Calculated properties

r2SCAN gives VNi15Ge4 (space group P4/mmm) a net spin moment of 0.00 μB per atom.
r2SCAN gives Ru$_{2}$Be$_{2}$Ga (space group I4/mmm, no. 139) (remark: the magnetic order is undecided) a net spin moment of 0.00 μB per atom.
r2SCAN gives Tm$_{2}$AlSi$_{2}$ (space group Immm, no. 71) (remark: 4f moments left out) a net spin moment of 0.00 μB per atom.
r2SCAN predicts that Ba8Ta7O24 (space group P-3m1) has a net spin moment of 0.00 μB per atom.
r2SCAN gives HfMoC$_{2}$ (space group R-3m, no. 166) a net spin moment of 0.00 μB per atom.
r2SCAN predicts that Sc$_{6}$CuAl$_{3}$ (space group P2$_{1}$/m, no. 11) (remark: the magnetic order is undecided) has a net spin moment of 0.11 μB per atom.
r2SCAN predicts that TaWB (space group Cm) has a net spin moment of 0.00 μB per atom.
r2SCAN predicts that ScCl3 (space group P-31m) has a net spin moment of 0.00 μB per atom.
r²SCAN+rVV10 predicts that Cs$_{2}$NiFe(CN)$_{6}$ (space group Fm-3m, no. 225) (remark: the magnetic order is undecided) has a net spin moment of 0.12 μB per atom.
HSE06 gives ordered Mg$_{0.5}$Cd$_{0.25}$Zn$_{0.25}$S (space group I-42m, no. 121) a net spin moment of 0.00 μB per atom.
HSE06 predicts that Ca$_{2}$Ga$_{2}$Se$_{2}$S$_{3}$ (space group P1, no. 1) has a net spin moment of 0.00 μB per atom.
r²SCAN+rVV10 predicts that La2Rh4SnSb3 (space group P-4m2) (remark: the magnetic order is undecided) has a net spin moment of 0.08 μB per atom.
r²SCAN+rVV10 predicts that TbZnGe (space group P6$_{3}$/mmc, no. 194) (remark: 4f moments left out) has a net spin moment of 0.00 μB per atom.
r2SCAN gives SrAg2 (space group Imma) a net spin moment of 0.00 μB per atom.
r2SCAN gives 1T-LiTiS2 (space group P-3m1) (remark: the magnetic order is undecided) a net spin moment of 0.22 μB per atom.
r²SCAN+rVV10 gives CsCl-type YSb (space group Pm-3m, no. 221) a net spin moment of 0.00 μB per atom.
r2SCAN gives rhombohedral β-CuSCN a net spin moment of 0.00 μB per atom.
r2SCAN gives ThHf$_{3}$N$_{5}$ (space group Cmcm, no. 63) a net spin moment of 0.00 μB per atom.
HSEsol gives MgIn$_{16}$Ge$_{7}$Te$_{32}$ (space group I-4, no. 82) a net spin moment of 0.00 μB per atom.
r2SCAN gives Sc4GeTe3 (space group P63/mmc) a net spin moment of 0.00 μB per atom.
r²SCAN+rVV10 predicts that KAuGa3 (space group I4mm) has a net spin moment of 0.00 μB per atom.
HSEsol predicts that Mg$_{8}$Sn$_{8}$Sb$_{15}$N (space group C2, no. 5) has a net spin moment of 0.00 μB per atom.
r²SCANh predicts that Cu$_{2}$CdSnTe$_{2}$S$_{2}$ (space group Fmm2, no. 42) has a net spin moment of 0.00 μB per atom.
r2SCAN gives Mg$_{16}$Co$_{15}$PdGe$_{16}$ (space group I-42m, no. 121) (remark: the magnetic order is undecided) a net spin moment of 0.04 μB per atom.